Simulation summary

Task: estimate the transition-state theory on ωB97M-V//r2SCAN+rVV10 result for the reaction Si3H8(g) + H* → SiH3* + Si2H6(g) (exchange with a surface group; the molecule's Si atom gives one of its own H atoms to the leaving group, and takes the surface's) at a surface Si atom on H-covered Si(111) (1.15 nm² cell) (remark: not checked against measurements; a higher saddle may lie on the way).
Answer: common logarithm of the barrier-crossing frequency per free site, in s⁻¹, from the gas at 1 Torr and 400 °C -9.1, common logarithm of the barrier-crossing frequency per free site, in s⁻¹, from the gas at 1 Torr and 600 °C -6.6, common logarithm of the barrier-crossing frequency per free site, in s⁻¹, from the gas at 1 Torr and 800 °C -5.0, common logarithm of the barrier-crossing frequency per free site, in s⁻¹, from the gas at 1 Torr and 1000 °C -3.8, log10[k(400 °C)/s⁻¹], starting from the adsorbed state -0.6 and log10[k(600 °C)/s⁻¹], starting from the adsorbed state 2.4

Task: estimate the transition-state theory on HSE06-D3(BJ)//r2SCAN+rVV10 with a ωB97M-V cluster correction result for the etch step (*GeH)(*Si)2SiH + H2O(g) → (*Si)2SiH(OH) + *GeH2 (H2O breaking the Si-Ge dimer bond) on Si0.5Ge0.5(100)-2×1 with one H saturating the dangling bond of each dimer atom (at the Si that starts bonded to H at 1.49, Si at 2.35, Si at 2.36 and Ge at 2.46 Å, whose 2.46 Å bond breaks, 1.22 nm² cell) (remark: r2SCAN+rVV10 missed its lab check on barriers; one random arrangement of the alloy).
Answer: log10 of the elementary-step rate per free surface site in s⁻¹ from the gas at p = 1 Torr and T = 25 °C -15.4, log10 of the elementary-step rate per free surface site in s⁻¹ from the gas at p = 1 Torr and T = 250 °C -7.6, log10 of the elementary-step rate per free surface site in s⁻¹ from the gas at p = 1 Torr and T = 600 °C -3.3, log base 10 of the per-second reaction rate constant of the adsorbed species at 25 °C -9.3 and log base 10 of the per-second reaction rate constant of the adsorbed species at 250 °C -0.6

Q: What does transition-state theory on HSE06-D3(BJ)//r2SCAN+rVV10 with a ωB97M-V cluster correction give for the etch step (*O)2SiF2 + MeOH(g) → (*O)SiF2(OCH3) + *OH (MeOH breaking the Si-O back bond) on OH-terminated α-quartz SiO2(0001) (geminal silanols, 9.7 OH/nm²) (1.44 nm² cell) (remark: r2SCAN+rVV10 missed its lab check on barriers; a higher saddle may lie on the way)?
A: The log10 of the elementary-step rate per free surface site in s⁻¹ from the gas at p = 1 Torr and T = 250 °C is -5.0, the log10 of the elementary-step rate per free surface site in s⁻¹ from the gas at p = 1 Torr and T = 600 °C is -2.5, the log base 10 of the per-second reaction rate constant of the adsorbed species at 25 °C is -10.4, the log base 10 of the per-second reaction rate constant of the adsorbed species at 250 °C is -1.1 and the log base 10 of the per-second reaction rate constant of the adsorbed species at 600 °C is 3.9.

Q: What does transition-state theory on r2SCAN+rVV10 give for the reaction BCl3(g) + H* → BCl2* + HCl(g) (exchange with a surface group; the two bonds swap partners) at a surface Ge atom on H-covered Ge(001)-2×1 (2.56 nm² cell) (remark: not checked against measurements)?
A: The common logarithm of the barrier-crossing frequency per free site, in s⁻¹, from the gas at 1 Torr and 300 °C is -7.3, the common logarithm of the barrier-crossing frequency per free site, in s⁻¹, from the gas at 1 Torr and 400 °C is -5.8, the common logarithm of the barrier-crossing frequency per free site, in s⁻¹, from the gas at 1 Torr and 500 °C is -4.7, the log10[k(300 °C)/s⁻¹], starting from the adsorbed state is 1.7, the log10[k(400 °C)/s⁻¹], starting from the adsorbed state is 3.5 and the log10[k(500 °C)/s⁻¹], starting from the adsorbed state is 4.7.

Q: What does transition-state theory on HSE06-D3(BJ)//r2SCAN+rVV10 give for the reaction O-SiMe2(NMe2)* + H2O → O-SiMe2(OH)* + HNMe2 (co-reactant's ligand exchange; following O-H* + SiMe2(NMe2)2 → O-SiMe2(NMe2)* + HNMe2; the grafted Si is bonded to one O of the surface) on OH-terminated α-Al2O3(0001) with a bridging-OH coverage of 15.3 per nm² (1.37 nm² cell) (remark: r2SCAN+rVV10 missed its lab check on barriers)?
A: The common logarithm of the barrier-crossing frequency per free site, in s⁻¹, from the gas at 1 Torr and 100 °C is -14.4, the common logarithm of the barrier-crossing frequency per free site, in s⁻¹, from the gas at 1 Torr and 200 °C is -11.0, the common logarithm of the barrier-crossing frequency per free site, in s⁻¹, from the gas at 1 Torr and 300 °C is -8.9, the common logarithm of the barrier-crossing frequency per free site, in s⁻¹, from the gas at 1 Torr and 400 °C is -7.3, the log10[k(100 °C)/s⁻¹], starting from the adsorbed state is -12.0 and the log10[k(200 °C)/s⁻¹], starting from the adsorbed state is -7.0.